## amorphous InGaZnO4 (cooled at 3 K/ps), O atom (bonded to 1 Ga and 3 Zn; 3.39 Å from the defect) at interstitial H (charge -1; as H on metal; nearest metals Zn at 1.6 Å, Zn at 1.7 Å, Ga at 2.7 Å, In at 2.9 Å and In at 3.3 Å)
LAK on r2SCAN geometries results
remark: such values missed their lab check; a learned potential made the glass; usually not the lowest form at this charge
¹⁷O NMR quadrupolar coupling parameter C_Q: -2.33 MHz